First-principles data

crystal  space group  case  functional  remark  result
Ti3Mo2  R-3m  -  HISS  -  density of states within about 0.2 eV of the Fermi energy 0.579 states/eV per atom; GH 71.53 GPa; polycrystalline Young's modulus (Hill) 189.3 GPa; second-order elastic constant C11 273.7 GPa; second-order elastic constant C12 157.3 GPa; second-order elastic constant C13 102.0 GPa
Y2S3 (yttrium(III) sulfide)  #12  -  DFT-r2SCAN  -  mean S–neighbor distance (4 nearest neighbors) 2.748 Å
CaMg5N2Bi2  #139  -  DFT (LDA)  doubtful: the cell and its end members may not have kept one structure  mixing enthalpy with respect to Pm-3m Ca3NBi and Pm-3m Mg3NBi 1.525 meV/atom
Na6In2As3P  #8  -  PET-OMat-S (machine-learned potential)  -  frequency of the lowest Γ-point optical mode (negative values denote imaginary frequencies) -34.85 cm⁻¹
Ir2PtNi  #119  -0.75% isotropic strain within the (001) plane  vdW-DF-cx  -  V/N 13.5 A^3/atom
Cd2HfSnO6  #146  under biaxial strain of +3% in the (0001) plane, other dimensions fixed  DFT-PBEsol  -  frequency of the lowest Γ-point optical mode (negative values denote imaginary frequencies) 68.16 cm⁻¹; average electronic part of the relative permittivity 5.253; direction-averaged n(0) 2.292; birefringence Δn (ne − no) -0.086
Mg2Be3STe4  #160  -  r²SCAN+SOC  -  V/N 25.1 A^3/atom
InAl5P4Bi2  #156  -  DFT-PBEsol  -  V/N 24.3 A^3/atom
BaSrPt2Ge6  #38  -  r²SCAN+SOC  -  density of states within about 0.2 eV of the Fermi energy 0.306 states/eV per atom
CaRhZn  Imma  -  PET-OMAD-S (machine-learned potential)  -  frequency of the lowest Γ-point optical mode (negative values denote imaginary frequencies) 98.57 cm⁻¹
V2Fe  Fddd  -  DFT-HSE06  -  density of states within about 0.2 eV of the Fermi energy 0.468 states/eV per atom
Sc2S2Te  #71  -  DFT-r2SCAN  -  static εr 19.4